half-Heusler TiRhBi by r2SCAN → formation energy -0.60 eV/atom
tetragonal Pt5 Sb1 Si1 [P4/mmm] by r2SCAN → formation energy -0.44 eV/atom
trigonal P3 Si1 W1 [P3̄m1] by rev-vdW-DF2 → formation energy -0.29 eV/atom
orthorhombic Cs2 Rb1 Te4 V1 [Pnma] by r2SCAN+rVV10 → formation energy -0.96 eV/atom
rhombohedral Ba2 Nb10 O32 Ta5 [R3] by r2SCAN → formation energy -2.96 eV/atom
trigonal C12 P3 Y4 [P3̄m1] by rev-vdW-DF2 → formation energy -0.57 eV/atom
CaBi2O4 [C2/c] by r2SCAN → formation energy -1.88 eV/atom
monoclinic Hg1 Se1 [C2/c] by r2SCAN+D4 → formation energy -0.23 eV/atom; vs observed: Hg1 Se1 (sphalerite, F-43m): formation enthalpy = -59.413 kJ/mol (298 K)
Cs2SrO2 [Ibam] by r2SCAN → formation energy -1.76 eV/atom
rhombohedral Cu3 Ge1 In6 Te13 Tl1 [R3] by r2SCAN+rVV10 → formation energy -0.31 eV/atom
orthorhombic Na2 O4 Si1 Zn1 [C222₁] by r2SCAN → formation energy -2.34 eV/atom
trigonal Hg1 Se2 Sn1 [P3m1] by r2SCAN+rVV10 → formation energy -0.32 eV/atom
hexagonal B2 Pu1 [P6/mmm] by r2SCAN → formation energy -0.48 eV/atom
orthorhombic Ag2 Li1 Sb1 [Pmmn] by r2SCAN → formation energy -0.25 eV/atom
hexagonal In3 Mo1 S2 [P6̄m2] by r2SCAN+rVV10 → formation energy -0.45 eV/atom
tetragonal Al1 F4 H2 K1 Na1 Rb1 [P4₂/mmc] by r2SCAN → formation energy -2.41 eV/atom